DFT results

r²SCAN ΔSCF on r²SCAN+rVV10 geometries gives a surface W atom (bonded to 10 W, and to 2 C of the adsorbate; level with the adsorbate-free surface's top heavy atom) beside intact adsorbed W(CO)6 on bare W(110) (coverage 0.88 per nm²) (remark: its lab check passed, but had no case like this; partly dissociated, with a bond stretched by over 18%; at best metastable, as a reacted form is lower) a core-level W 4f7/2 binding energy (from the Fermi level, calibrated to one measured line) of 31.06 eV, a core-level W 4f7/2 binding-energy shift (relative to the substrate's own line) of -0.33 eV, an initial-state part of the W 4f7/2 shift (relative to the substrate's own line) of -0.25 eV and a final-state (screening) part of the W 4f7/2 shift (relative to the substrate's own line) of -0.08 eV.